Li4C3 (C2/m) / an optimally tuned hybrid / computed band-gap energy 2.09 eV
Pb4Sb2Te7 (R-3m) / DFT-HSE06 / computed band-gap energy 0.73 eV
CdI2-type SiS2 (P-3m1) / optB86b-vdW / computed band-gap energy 1.34 eV
YGa (Cmcm) / DFT-PBEsol / computed band-gap energy 0.00 eV
KNaTiO3 (C2/c) / DFT-HSE06 / computed band-gap energy 5.47 eV
Cu2MgSiS4 (I-42m) / DFT-HSE06 / computed band-gap energy 2.96 eV [expt.: Cu2MgSiS4 (orthorhombic, Pmn21): band gap 3.2 eV]
NiAl31Bi16P16 (C2) / DFT-HSE06 / computed band-gap energy 0.32 eV
SrLaAuS3 (Cmcm) / DFT-HSE06 / computed band-gap energy 2.54 eV